[GGA-PBEsol] La2YIn3Te6 (C2/m): bulk modulus = 32 GPa
[r²SCAN] InAl6P4As3 (R3m, no. 160), neutral arsenic-site vacancy (V_{As}) (site 3 of 3), 42 atoms per supercell: mean outward shift of the defect site's first shell of neighbours = -0.245 Å, largest shift of a host atom = 0.542 Å